First-principles data

With r2SCAN on r2SCAN+rVV10 geometries, we obtain for a surface Cu atom (bonded to 9 Cu, and to Hf of the adsorbate; 0.1 Å above the adsorbate-free surface's top heavy atom) beside intact adsorbed Hf(NEtMe)4 on bare Cu(111) surface (coverage 0.67 per nm²) a ground-state QTAIM charge of Cu of -0.10 e and a QTAIM charge of Cu in the presence of the core hole, including the hole's charge of 0.38 e.